In the lab, SiO2 (amorphous) shows an ionisation energy of 9.4 eV. Within r²SCAN, a monoclinic silica(110) slab (Cc) (outermost layer O, subsurface SiO, from the bulk band edges) is found to have an ionization potential of 11.05 eV.
Within HSE, the (101) surface of Pr6N3S4Br (Pnma) (ending in Pr over Pr2NS2Br, from the bulk band edges) (remark: 4f levels left out) is found to have an ionization potential of 5.25 eV.
an orthorhombic SrAlB₃O₇(110) slab (Cmme) (outermost layer a half-occupied layer of BO, subsurface O, from the bulk band edges) was studied in HSE, where its ionization potential equals 8.69 eV.
Within r²SCAN, the (110) surface of Cu3VTe2Se2 (Cmm2) (ending in half a plane of Cu over Te, from the bulk band edges) is found to have an ionization potential of 4.32 eV.
a triclinic Nd(NH₂SO₃)₃·2H₂O(011̄) slab (P1̄) (outermost layer O (out of HO), subsurface H, H (out of HO) and HSO, from the bulk band edges) was studied in r2SCAN+rVV10 (remark: 4f levels left out), where its ionization potential equals 8.11 eV.
The (010) surface of BaSr(O2)2 (C2/m) (ending in BaSr(O2)2 over BaSr(O2)2, from the bulk band edges) was studied in r²SCAN, where its ionization potential equals 3.77 eV.
a monoclinic ordered Ge₀.₃₁₂₅Si₀.₆₈₇₅(112) slab (Cm) (outermost layer Ge₂Si₆, subsurface Ge₃Si₅, from the bulk band edges) was studied in r²SCAN, where its ionization potential equals 5.06 eV.
The (210) surface of MgS (F-43m) (ending in half a plane of Mg over S, from the bulk band edges) was studied in HSE, where its ionization potential equals 7.11 eV.